Task: estimate the RPBE//rev-vdW-DF2 result for the elementary step CH2C* → CH2* + C* on C54-TiSi2(131) with Si/Ti termination (indexed with a < b < c) (remark: not checked against measurements; the surface itself rearranges).
Answer: reaction energy at infinite separation of the adsorbed species 0.62 eV

Task: estimate the rev-vdW-DF2 result for Ru(C2H4)Cl3* dissociation into RuCl3* and C2H4* on Ru(0001) (remark: this method puts whole depositions too far uphill).
Answer: reaction energy at infinite separation of the adsorbed species 0.30 eV